Computed values

Calculations on neutral Mo on the Ta site (site 1 of 2) in Ta₂WMoP₄ (space group Cm) (supercell size: 24 atoms, reference: pure elements) with r²SCAN yield an energy of formation of 0.7 eV. Calculations on a neutral Te vacancy (next to 3 Mn) in a sheet of MnBi₂Te₄ (in-plane strain εxx = εyy = +0.8%, 28 atoms per cell, elemental reference states) with SevenNet-l3i5 (machine-learned potential) yield an energy of formation of 1.2 eV. With PBEsol, we obtain for a neutral Zn vacancy in Mg₃Zn₂O₅ (space group R3̄m) (supercell size: 40 atoms, reference: pure elements) an energy of formation of 5.4 eV. Calculations on a neutral Na vacancy (site 2 of 2) in beta-sodium disulfide (32-atom host supercell, Na-rich regime) with PBEsol yield an energy of formation of 2.3 eV.